Relaxed structures from a DFT study of these cases:
- a C dangling bond (backed by three Si, a C adatom over a second-layer C) with P in place of the C near the interface of SiO2 on the polar faces of 4H-SiC
- a C dangling bond (backed by three Si, a C adatom over a second-layer C) near the interface of SiO2 on the polar faces of 4H-SiC

They can include metastable forms and reference structures, such as a clean host or a free molecule. Learned potentials proposed many of the starting structures, and made any amorphous part.

A periodic cell (C90H7O63PSi120, charge +1, net moment 1 μB), relaxed in HSE06:
281
Lattice="11.0972 0 0 -0.4268 11.089 0 -0.8096 0.6209 25.9901" pbc="T T T"
C 4.06 4.633 0.518
C 3.169 7.623 0.643
C 7.964 1.046 0.75
C 4.936 1.632 0.665
C 0.97 5.299 0.739
C 6.156 6.862 0.719
C 8.274 9.03 0.719
C 10.851 0.113 0.786
C 1.888 2.381 0.779
C 10.014 3.051 0.81
C 7.034 3.889 0.796
C 9.185 6.067 0.822
C 0.183 8.289 0.822
C 5.306 9.816 0.799
C 2.319 10.56 0.777
Si 3.629 2.897 1.246
Si 2.753 5.85 1.183
Si 5.737 5.128 1.305
Si 4.877 8.084 1.344
Si 7.035 10.326 1.285
Si 1.46 0.661 1.395
Si 6.598 2.175 1.366
Si 0.608 3.578 1.401
Si 8.738 4.319 1.406
Si 7.854 7.32 1.361
Si 1.896 8.817 1.356
Si 9.982 9.499 1.391
Si 4.035 11.042 1.375
Si 9.634 1.364 1.514
Si -0.225 6.583 1.45
C 2.752 5.842 3.139
C 3.622 2.898 3.176
C 5.729 5.111 3.209
C 7.877 7.318 3.247
C 4.88 8.071 3.23
C 1.907 8.804 3.245
C 7.036 10.312 3.207
C 1.47 0.668 3.275
C 6.596 2.151 3.253
C 0.62 3.608 3.28
C 8.737 4.357 3.28
C -0.22 6.57 3.305
C 10 9.52 3.274
C 4.037 11.036 3.255
C 9.603 1.388 3.35
Si 2.342 4.125 3.829
Si 4.45 6.339 3.83
Si 6.594 8.57 3.842
Si 6.173 0.429 3.87
Si 3.187 1.178 3.862
Si 0.212 1.895 3.93
Si 8.3 2.633 3.901
Si 5.311 3.387 3.85
Si 10.446 4.843 3.902
Si 7.439 5.594 3.863
Si 1.498 7.07 3.858
Si 9.583 7.803 3.896
Si 3.609 9.306 3.87
Si 0.62 10.025 3.885
Si 8.727 10.751 3.908
C 2.343 4.124 5.745
C 4.457 6.341 5.738
C 6.594 8.564 5.746
C 6.173 0.419 5.765
C 3.187 1.172 5.766
C 0.203 1.897 5.807
C 8.299 2.633 5.785
C 5.315 3.381 5.754
C 10.444 4.848 5.785
C 7.444 5.595 5.759
C 1.494 7.072 5.757
C 9.586 7.806 5.781
C 3.61 9.303 5.766
C 0.624 10.029 5.781
C 8.726 10.757 5.792
Si 1.485 0.667 6.401
Si 9.582 1.399 6.392
Si 6.588 2.141 6.384
Si 3.614 2.892 6.385
Si 0.639 3.627 6.387
Si 8.729 4.361 6.38
Si 5.733 5.109 6.366
Si 2.765 5.843 6.381
Si -0.216 6.578 6.376
Si 7.869 7.326 6.368
Si 4.887 8.067 6.369
Si 1.911 8.798 6.386
Si 10.014 9.532 6.396
Si 7.017 10.278 6.395
Si 4.039 11.026 6.388
C 1.484 0.67 8.293
C 9.581 1.399 8.274
C 6.585 2.134 8.277
C 3.615 2.886 8.286
C 0.641 3.627 8.275
C 8.734 4.359 8.267
C 5.733 5.109 8.26
C 2.763 5.843 8.281
C -0.214 6.581 8.261
C 7.869 7.33 8.253
C 4.889 8.066 8.267
C 1.911 8.798 8.279
C 10.015 9.538 8.283
C 7.016 10.282 8.289
C 4.038 11.022 8.288
Si 9.163 6.106 8.843
Si 7.876 0.917 8.912
Si 4.882 1.652 8.933
Si 1.914 2.399 8.917
Si 10.034 3.116 8.869
Si 7.006 3.862 8.855
Si 4.034 4.607 8.91
Si 1.059 5.348 8.906
Si 6.164 6.835 8.883
Si 3.192 7.567 8.91
Si 0.203 8.305 8.892
Si 8.301 9.051 8.894
Si 5.31 9.786 8.916
Si 2.336 10.523 8.909
Si -0.658 11.267 8.9
C 7.004 3.855 10.732
C 9.162 6.107 10.715
C 7.881 0.922 10.824
C 1.915 2.405 10.823
C 10.041 3.108 10.759
C 4.035 4.607 10.818
C 1.058 5.343 10.816
C 6.164 6.836 10.781
C 3.195 7.569 10.818
C 0.2 8.302 10.782
C 8.301 9.054 10.789
C 5.311 9.787 10.823
C 2.332 10.525 10.8
C -0.66 11.274 10.793
C 4.878 1.65 10.864
Si 8.735 4.359 11.187
Si 1.479 0.673 11.401
Si 9.594 1.408 11.437
Si 6.598 2.152 11.434
Si 0.626 3.618 11.438
Si 5.757 5.101 11.368
Si 2.769 5.848 11.445
Si -0.239 6.574 11.375
Si 7.878 7.319 11.363
Si 1.903 8.803 11.411
Si 10.019 9.543 11.384
Si 7.019 10.28 11.432
Si 3.604 2.9 11.494
Si 4.899 8.066 11.458
Si 4.022 10.997 11.476
C 8.741 4.342 12.999
C 5.786 5.09 13.247
C 1.48 0.677 13.257
C -0.259 6.557 13.273
C 7.895 7.305 13.256
C 1.884 8.804 13.285
C 10.024 9.55 13.254
C 7.019 10.284 13.322
C 9.599 1.417 13.412
C 6.601 2.157 13.365
C 0.603 3.613 13.387
C 2.785 5.863 13.352
C 4.916 8.062 13.4
C 4.016 10.978 13.401
C 3.592 2.92 13.46
Si 7.531 5.544 13.735
Si 8.326 2.73 13.833
Si 10.347 4.834 13.796
Si 9.601 7.819 13.835
Si 4.537 6.314 13.92
Si 1.442 7.09 13.891
Si 0.623 10.047 13.88
Si 8.734 10.745 13.925
Si 6.156 0.412 13.969
Si 3.162 1.145 13.964
Si 0.238 1.863 13.991
Si 5.347 3.415 13.958
Si 2.272 4.197 14.042
Si 6.651 8.546 13.956
Si 3.553 9.219 14.037
H 1.256 7.146 15.336
P 8.729 4.426 15.445
O 4.799 6.162 15.538
O 9.531 7.922 15.462
O 0.666 10.216 15.52
O 6.068 0.451 15.579
O 2.947 1.027 15.589
O 0.427 1.658 15.644
O 5.534 3.641 15.578
O 1.976 4.49 15.646
O 6.992 8.552 15.578
O 3.321 8.933 15.647
O 8.742 10.492 15.551
Si 8.486 8.986 16.127
Si 1.527 0.54 16.224
Si 5.18 4.918 16.518
H 10.392 1.768 17.108
Si 2.388 5.133 17.092
O 2.439 6.747 17.072
Si 3.069 8.245 17.116
Si 6.213 0.743 17.153
O 7.446 1.766 17.332
O 3.867 4.558 17.376
O 4.878 1.455 17.738
O 6.26 5.28 17.651
O 8.753 8.922 17.687
O 4.526 8.183 17.793
O 1.216 11.487 17.818
O 6.06 10.393 17.85
O 10.005 1.528 17.956
O 2.068 9.095 18.055
O 1.5 4.587 18.32
Si 8.598 2.142 18.405
O 8.706 3.764 18.521
Si 5.57 9.064 18.643
O 8.937 6.464 18.709
Si 8.384 7.973 18.942
Si 1.469 10.314 18.942
O 6.774 8.065 19.037
Si 4.539 2.211 19.139
O 2.981 2.607 19.262
Si 5.867 5.032 19.252
O 5.472 3.48 19.395
Si 8.687 5.062 19.496
Si 1.877 3.709 19.651
H 4.814 5.93 19.715
O 0.061 10.013 19.655
O 8.163 1.442 19.791
O 4.858 9.557 19.987
O 7.209 5.221 20.133
O 0.521 3.007 20.181
O 2.508 10.652 20.155
O 4.95 1.161 20.281
O 9.046 8.584 20.262
O 9.777 4.843 20.656
Si 4.054 10.764 20.674
Si 10.089 9.679 20.822
O 2.433 4.654 20.869
Si 8.672 1.151 21.293
Si -0.514 3.589 21.297
O 9.243 10.963 21.316
O 9.544 2.448 21.735
O 1.057 6.688 21.767
O -0.235 9.002 22.071
O 7.349 0.93 22.216
Si 1.659 5.238 22.178
O 4.519 10.68 22.221
O 0.42 4.205 22.486
Si 0.202 7.626 22.77
Si 5.623 11.523 23.075
O 9.979 6.785 23.229
O 2.54 5.487 23.511
O 5.222 1.563 23.848
O 8.834 4.46 24.135
O 1.154 7.916 24.052
O 9.757 2.032 24.344
O 4.128 3.698 24.25
O 5.077 5.995 24.331
O 3.938 8.188 24.293
O 6.68 8.245 24.31
O 6.163 10.647 24.306
O 2.627 1.585 24.391
O 2.381 10.118 24.357
O 8.711 10.379 24.365
O -0.001 11.25 24.359
Si 9.595 5.875 24.499
Si 3.683 5.172 24.619
Si 4.082 2.202 24.768
Si 5.319 7.516 24.841
Si 2.442 8.564 24.782
Si 7.315 9.673 24.854
Si 1.499 11.324 24.925
Si 9.632 11.63 24.912
Si 8.797 3.121 25.075
O -0.095 5.665 25.319
O 7.447 2.143 25.365
O 8.559 6.763 25.382
H 0.996 3.01 25.675
H 6.255 4.498 25.692
H -0.647 8.864 25.718
H 4.468 10.447 25.696

A periodic cell (C90H7O63PSi120), relaxed in HSE06:
281
Lattice="11.0972 0 0 -0.4268 11.089 0 -0.8096 0.6209 25.9901" pbc="T T T"
C 4.063 4.629 0.516
C 3.171 7.62 0.639
C 7.968 1.043 0.745
C 4.938 1.629 0.662
C 0.973 5.296 0.736
C 6.158 6.859 0.715
C 8.276 9.027 0.715
C 10.854 0.11 0.78
C 1.891 2.378 0.774
C 10.018 3.048 0.805
C 7.036 3.886 0.791
C 9.188 6.063 0.818
C 0.186 8.286 0.817
C 5.308 9.813 0.794
C 2.321 10.557 0.774
Si 3.631 2.893 1.246
Si 2.756 5.848 1.182
Si 5.739 5.125 1.304
Si 4.879 8.082 1.343
Si 7.037 10.323 1.284
Si 1.463 0.658 1.393
Si 6.601 2.172 1.363
Si 0.611 3.575 1.399
Si 8.741 4.316 1.403
Si -0.222 6.581 1.448
Si 7.857 7.317 1.36
Si 1.899 8.815 1.355
Si 9.984 9.496 1.388
Si 4.038 11.039 1.374
Si 9.637 1.361 1.512
C 2.755 5.839 3.133
C 6.599 2.148 3.247
C 3.625 2.895 3.171
C 5.732 5.108 3.203
C 7.88 7.316 3.241
C 4.882 8.069 3.225
C 1.91 8.802 3.24
C 7.038 10.31 3.201
C 1.473 0.665 3.271
C 9.606 1.385 3.344
C 0.624 3.605 3.274
C 8.74 4.354 3.274
C -0.217 6.568 3.299
C 10.003 9.518 3.268
C 4.04 11.033 3.251
Si 5.314 3.384 3.85
Si 2.346 4.122 3.828
Si 4.453 6.338 3.829
Si 6.596 8.568 3.841
Si 6.176 0.426 3.868
Si 3.19 1.176 3.862
Si 0.215 1.892 3.929
Si 8.303 2.63 3.898
Si 10.449 4.84 3.9
Si 7.442 5.591 3.861
Si 1.502 7.068 3.857
Si 9.586 7.801 3.894
Si 3.611 9.304 3.87
Si 0.623 10.023 3.885
Si 8.73 10.748 3.906
C 5.318 3.379 5.748
C 2.348 4.123 5.738
C 4.46 6.34 5.732
C 6.596 8.563 5.739
C 6.175 0.416 5.759
C 3.19 1.171 5.762
C 0.206 1.895 5.8
C 8.302 2.63 5.777
C 10.448 4.846 5.776
C 7.447 5.593 5.751
C 1.499 7.07 5.751
C 9.59 7.805 5.774
C 3.613 9.302 5.762
C 0.627 10.027 5.776
C 8.729 10.753 5.784
Si 1.488 0.666 6.403
Si 9.584 1.395 6.39
Si 6.591 2.137 6.382
Si 3.619 2.89 6.387
Si 0.645 3.626 6.385
Si 8.733 4.359 6.378
Si 5.736 5.108 6.364
Si 2.769 5.842 6.383
Si -0.212 6.576 6.374
Si 7.871 7.325 6.366
Si 4.89 8.065 6.371
Si 1.914 8.796 6.389
Si 10.016 9.53 6.399
Si 7.02 10.276 6.397
Si 4.043 11.024 6.391
C 5.735 5.11 8.248
C -0.208 6.581 8.249
C 7.87 7.331 8.241
C 1.487 0.669 8.289
C 9.583 1.394 8.262
C 6.588 2.129 8.265
C 3.62 2.885 8.282
C 0.648 3.627 8.262
C 8.737 4.357 8.254
C 2.766 5.841 8.277
C 4.893 8.065 8.264
C 1.915 8.797 8.276
C 10.018 9.536 8.279
C 7.02 10.28 8.285
C 4.042 11.021 8.285
Si 7.004 3.86 8.846
Si 9.168 6.109 8.833
Si 7.88 0.918 8.915
Si 4.888 1.652 8.938
Si 1.918 2.4 8.92
Si 10.042 3.11 8.86
Si 4.04 4.607 8.914
Si 1.061 5.346 8.907
Si 6.169 6.832 8.887
Si 3.195 7.566 8.913
Si 0.205 8.303 8.895
Si 8.303 9.048 8.899
Si 5.315 9.784 8.92
Si 2.339 10.523 8.912
Si -0.656 11.266 8.903
C 10.053 3.1 10.726
C 6.997 3.851 10.702
C 9.167 6.115 10.685
C 7.884 0.922 10.821
C 1.918 2.408 10.82
C 4.043 4.608 10.817
C 1.061 5.343 10.811
C 6.17 6.833 10.779
C 3.199 7.569 10.816
C 0.202 8.299 10.78
C 8.302 9.05 10.789
C 5.315 9.785 10.822
C 2.336 10.525 10.798
C -0.659 11.274 10.79
C 4.885 1.65 10.863
Si 8.739 4.356 11.148
Si 1.48 0.675 11.4
Si 9.595 1.418 11.447
Si 6.609 2.161 11.446
Si 0.619 3.62 11.446
Si 5.772 5.096 11.382
Si 2.772 5.845 11.447
Si -0.244 6.567 11.383
Si 7.886 7.307 11.376
Si 1.904 8.802 11.411
Si 10.021 9.543 11.386
Si 7.025 10.282 11.436
Si 3.608 2.901 11.496
Si 4.906 8.062 11.46
Si 4.028 10.999 11.478
C 8.745 4.343 12.896
C 1.483 0.678 13.255
C 5.809 5.088 13.256
C 2.79 5.862 13.349
C -0.264 6.545 13.271
C 7.903 7.288 13.261
C 1.887 8.801 13.284
C 10.025 9.553 13.253
C 7.023 10.284 13.325
C 9.596 1.432 13.409
C 6.619 2.169 13.369
C 0.591 3.621 13.383
C 4.922 8.058 13.4
C 4.023 10.98 13.401
C 3.594 2.922 13.457
Si 10.269 4.812 13.835
Si 7.603 5.484 13.789
Si 9.604 7.813 13.831
Si 8.356 2.82 13.875
Si 4.553 6.303 13.917
Si 1.433 7.08 13.882
Si 0.624 10.048 13.874
Si 8.738 10.762 13.922
Si 6.169 0.43 13.965
Si 3.165 1.148 13.958
Si 0.233 1.873 13.98
Si 5.357 3.417 13.957
Si 2.26 4.196 14.031
Si 6.666 8.534 13.951
Si 3.559 9.218 14.03
H 1.261 7.145 15.328
O 4.794 6.162 15.544
O 9.545 7.933 15.459
O 0.668 10.217 15.517
O 6.065 0.466 15.581
O 2.948 1.028 15.586
O 0.427 1.662 15.638
O 5.516 3.635 15.586
P 8.759 4.431 15.594
O 1.983 4.488 15.641
O 6.996 8.554 15.579
O 3.325 8.939 15.646
O 8.743 10.497 15.552
Si 8.493 8.986 16.118
Si 1.522 0.546 16.211
Si 5.179 4.917 16.519
H 10.362 1.816 17.082
Si 2.387 5.136 17.08
O 2.435 6.75 17.073
Si 3.066 8.247 17.106
Si 6.198 0.758 17.151
O 7.422 1.781 17.363
O 3.863 4.561 17.383
O 4.859 1.466 17.745
O 6.238 5.287 17.673
O 8.751 8.913 17.684
O 4.516 8.187 17.798
O 1.21 11.491 17.81
O 9.999 1.569 17.94
O 6.038 10.406 17.85
O 2.065 9.096 18.053
O 1.496 4.601 18.317
Si 8.585 2.138 18.425
Si 5.558 9.075 18.638
O 8.662 3.735 18.674
O 8.915 6.466 18.759
Si 8.373 7.982 18.945
Si 1.464 10.319 18.929
O 6.763 8.084 19.044
Si 4.518 2.224 19.141
O 2.952 2.602 19.267
Si 5.831 5.05 19.264
O 5.438 3.495 19.424
Si 1.857 3.719 19.642
Si 8.642 5.078 19.564
H 4.767 5.942 19.717
O 0.057 10.021 19.652
O 8.179 1.357 19.784
O 4.848 9.565 19.988
O 0.483 3.048 20.171
O 7.153 5.263 20.174
O 2.497 10.657 20.152
O 4.931 1.173 20.287
O 9.03 8.612 20.264
O 9.736 4.888 20.733
Si 4.043 10.771 20.669
Si 10.093 9.684 20.823
O 2.426 4.643 20.875
Si 8.677 1.136 21.294
Si -0.543 3.611 21.305
O 9.273 10.968 21.362
O 9.519 2.457 21.724
O 1.059 6.676 21.77
O -0.223 8.993 22.061
O 7.351 0.919 22.22
Si 1.655 5.223 22.182
O 4.509 10.683 22.219
O 0.414 4.196 22.498
Si 0.206 7.62 22.767
Si 5.62 11.517 23.07
O 9.98 6.788 23.231
O 2.538 5.475 23.514
O 5.227 1.558 23.852
O 1.159 7.911 24.049
O 8.838 4.457 24.131
O 4.134 3.694 24.25
O 9.761 2.029 24.339
O 5.076 5.992 24.328
O 3.941 8.186 24.289
O 6.683 8.239 24.307
O 6.159 10.637 24.301
O 2.63 1.581 24.388
O 2.382 10.114 24.354
O 8.71 10.377 24.363
O 0.002 11.245 24.356
Si 9.598 5.872 24.496
Si 3.684 5.166 24.619
Si 4.085 2.198 24.768
Si 5.321 7.512 24.838
Si 2.445 8.56 24.779
Si 7.315 9.67 24.851
Si 1.502 11.32 24.923
Si 9.634 11.627 24.909
Si 8.802 3.118 25.071
O -0.092 5.663 25.315
O 7.453 2.138 25.36
O 8.56 6.757 25.378
H 0.999 3.007 25.671
H 6.257 4.494 25.687
H -0.643 8.861 25.713
H 4.47 10.445 25.692

A periodic cell (C90H7O63PSi120, charge -1, net moment 1 μB), relaxed in HSE06:
281
Lattice="11.0972 0 0 -0.4268 11.089 0 -0.8096 0.6209 25.9901" pbc="T T T"
C 4.06 4.63 0.514
C 3.168 7.621 0.637
C 7.965 1.043 0.744
C 4.936 1.63 0.66
C 0.971 5.296 0.734
C 6.155 6.859 0.713
C 8.272 9.028 0.713
C 10.851 0.111 0.778
C 1.888 2.378 0.772
C 10.016 3.048 0.803
C 7.034 3.887 0.789
C 9.185 6.064 0.816
C 0.183 8.286 0.814
C 5.306 9.814 0.792
C 2.319 10.558 0.772
Si 3.629 2.894 1.246
Si 2.753 5.848 1.183
Si 5.737 5.125 1.305
Si 4.876 8.083 1.343
Si 7.035 10.323 1.285
Si 1.46 0.659 1.393
Si 6.599 2.173 1.364
Si 0.608 3.576 1.4
Si 8.739 4.316 1.404
Si -0.225 6.581 1.448
Si 7.854 7.318 1.36
Si 1.896 8.815 1.354
Si 9.981 9.497 1.388
Si 4.036 11.04 1.374
Si 9.634 1.362 1.512
C 2.752 5.84 3.131
C 6.597 2.149 3.244
C 3.623 2.896 3.168
C 5.729 5.108 3.201
C 7.877 7.316 3.238
C 4.879 8.069 3.223
C 1.907 8.802 3.237
C 7.036 10.311 3.199
C 4.038 11.033 3.247
C 1.47 0.666 3.267
C 9.604 1.386 3.342
C 0.62 3.606 3.272
C 8.737 4.354 3.271
C -0.22 6.568 3.296
C 10 9.519 3.265
Si 2.342 4.122 3.831
Si 4.451 6.338 3.831
Si 6.594 8.569 3.843
Si 6.173 0.428 3.87
Si 3.187 1.176 3.862
Si 0.212 1.893 3.931
Si 8.3 2.631 3.901
Si 5.312 3.385 3.851
Si 10.447 4.841 3.902
Si 7.439 5.592 3.863
Si 1.498 7.069 3.858
Si 9.583 7.801 3.895
Si 3.609 9.304 3.871
Si 0.62 10.023 3.885
Si 8.728 10.749 3.909
C 5.316 3.379 5.744
C 2.343 4.122 5.736
C 7.445 5.593 5.749
C 4.457 6.34 5.729
C 1.494 7.07 5.747
C 6.594 8.563 5.736
C 6.173 0.418 5.756
C 3.187 1.17 5.756
C 0.203 1.895 5.798
C 8.299 2.631 5.776
C 10.444 4.847 5.775
C 9.586 7.805 5.77
C 3.61 9.302 5.758
C 0.625 10.027 5.771
C 8.727 10.756 5.783
Si 1.486 0.665 6.403
Si 9.582 1.398 6.399
Si 6.589 2.14 6.388
Si 3.616 2.889 6.388
Si 0.639 3.626 6.393
Si 8.729 4.36 6.385
Si 5.734 5.107 6.37
Si 2.764 5.842 6.384
Si -0.217 6.576 6.38
Si 7.869 7.324 6.371
Si 4.888 8.065 6.372
Si 1.91 8.796 6.391
Si 10.014 9.53 6.4
Si 7.017 10.277 6.399
Si 4.04 11.025 6.393
C 5.733 5.108 8.247
C -0.215 6.579 8.249
C 7.869 7.33 8.241
C 1.485 0.667 8.28
C 9.582 1.399 8.266
C 6.587 2.133 8.265
C 3.618 2.882 8.273
C 0.641 3.626 8.266
C 8.733 4.359 8.254
C 2.761 5.842 8.269
C 4.89 8.065 8.257
C 1.91 8.796 8.272
C 10.017 9.535 8.272
C 7.017 10.282 8.278
C 4.04 11.022 8.281
Si 7.877 0.919 8.92
Si 4.889 1.654 8.943
Si 1.915 2.397 8.919
Si 10.03 3.119 8.884
Si 7.007 3.862 8.864
Si 4.032 4.606 8.91
Si 1.055 5.347 8.912
Si 9.162 6.104 8.852
Si 6.166 6.833 8.889
Si 3.192 7.565 8.912
Si 0.2 8.299 8.901
Si 8.301 9.051 8.898
Si 5.313 9.785 8.919
Si 2.337 10.522 8.913
Si -0.657 11.266 8.903
C 6.999 3.855 10.717
C 9.16 6.111 10.701
C 7.883 0.924 10.815
C 1.918 2.401 10.806
C 10.035 3.114 10.753
C 4.031 4.606 10.795
C 1.055 5.343 10.805
C 6.164 6.836 10.769
C 3.196 7.568 10.807
C 0.198 8.291 10.782
C 8.301 9.057 10.773
C 5.314 9.786 10.815
C 2.336 10.522 10.792
C -0.656 11.271 10.779
C 4.89 1.652 10.861
Si 8.72 4.372 11.242
Si 1.479 0.673 11.4
Si 9.597 1.413 11.449
Si 0.623 3.616 11.446
Si 5.76 5.099 11.382
Si 2.765 5.841 11.44
Si -0.253 6.556 11.406
Si 7.88 7.313 11.381
Si 1.902 8.798 11.411
Si 10.018 9.541 11.384
Si 7.026 10.284 11.432
Si 6.617 2.165 11.465
Si 3.606 2.901 11.49
Si 4.904 8.062 11.457
Si 4.03 10.999 11.476
C 8.703 4.385 13.004
C 5.763 5.092 13.219
C 7.892 7.324 13.232
C 10.027 9.544 13.247
C 1.485 0.673 13.25
C 0.614 3.611 13.348
C 2.776 5.863 13.335
C -0.271 6.525 13.294
C 1.887 8.797 13.279
C 7.02 10.293 13.316
C 9.606 1.413 13.373
C 6.635 2.172 13.383
C 3.599 2.915 13.444
C 4.917 8.06 13.391
C 4.027 10.978 13.392
Si 9.589 7.801 13.825
Si 3.167 1.144 13.947
Si 8.404 2.807 13.939
Si 5.364 3.427 13.94
Si 10.283 4.761 13.899
Si 7.525 5.545 13.91
Si 4.537 6.299 13.898
Si 1.423 7.074 13.879
Si 6.666 8.542 13.938
Si 0.623 10.043 13.867
Si 8.743 10.762 13.905
Si 6.173 0.439 13.959
Si 0.227 1.879 13.98
Si 2.266 4.188 14.01
Si 3.56 9.216 14.02
H 1.278 7.149 15.327
O 4.749 6.167 15.53
O 9.537 7.939 15.454
O 0.681 10.198 15.512
O 8.745 10.502 15.538
O 6.062 0.46 15.579
O 2.97 1.006 15.577
O 0.457 1.643 15.626
O 5.509 3.633 15.572
O 2.015 4.479 15.628
O 6.983 8.577 15.571
O 3.331 8.943 15.642
P 9.201 3.985 15.732
Si 8.484 8.992 16.101
Si 1.537 0.533 16.194
Si 5.211 4.933 16.486
Si 6.195 0.761 17.144
H 10.358 1.933 17.134
Si 2.419 5.132 17.06
O 2.439 6.748 17.073
Si 3.071 8.241 17.094
O 7.418 1.776 17.373
O 3.898 4.574 17.378
O 4.857 1.471 17.743
O 6.258 5.298 17.661
O 8.741 8.919 17.673
O 4.519 8.185 17.797
O 1.228 11.484 17.8
O 6.03 10.412 17.853
O 10.014 1.58 17.966
O 2.075 9.087 18.056
O 1.525 4.604 18.305
Si 8.586 2.141 18.424
Si 5.558 9.077 18.633
O 8.618 3.728 18.737
O 8.914 6.47 18.769
Si 8.371 7.988 18.932
Si 1.475 10.318 18.917
O 6.764 8.091 19.048
Si 4.525 2.234 19.135
Si 5.822 5.065 19.24
O 2.958 2.603 19.28
O 5.442 3.507 19.425
Si 1.865 3.729 19.631
Si 8.618 5.092 19.582
H 4.749 5.95 19.683
O 0.069 10.025 19.652
O 8.179 1.335 19.779
O 4.852 9.565 19.989
O 2.503 10.662 20.147
O 0.48 3.077 20.161
O 7.126 5.301 20.179
O 4.94 1.181 20.284
O 9.033 8.623 20.251
Si 4.049 10.778 20.657
O 9.715 4.905 20.755
Si -0.999 9.689 20.812
O 2.43 4.647 20.876
Si 8.682 1.135 21.284
Si -0.55 3.624 21.295
O 9.284 10.97 21.369
O 9.523 2.458 21.715
O 1.059 6.677 21.771
O -0.225 8.993 22.057
O 7.36 0.923 22.224
Si 1.653 5.223 22.178
O 4.511 10.692 22.213
O 0.41 4.199 22.495
Si 0.203 7.622 22.762
Si 5.624 11.522 23.062
O 9.978 6.792 23.232
O 2.533 5.474 23.516
O 5.229 1.561 23.851
O 1.154 7.913 24.047
O 8.835 4.458 24.131
O 4.133 3.695 24.249
O 9.76 2.03 24.337
O 5.071 5.994 24.326
O 3.937 8.187 24.288
O 6.678 8.24 24.306
O 6.157 10.638 24.296
O 2.631 1.581 24.386
O 2.379 10.115 24.353
O 8.708 10.377 24.363
O 0 11.248 24.355
Si 9.595 5.873 24.494
Si 3.68 5.167 24.619
Si 4.086 2.198 24.767
Si 5.317 7.513 24.838
Si 2.44 8.561 24.779
Si 7.311 9.672 24.85
Si 1.5 11.322 24.922
Si 9.632 11.628 24.907
Si 8.8 3.118 25.071
O -0.095 5.663 25.314
O 7.451 2.139 25.358
O 8.556 6.758 25.375
H 0.997 3.009 25.668
H 6.256 4.495 25.685
H -0.647 8.861 25.711
H 4.469 10.446 25.69
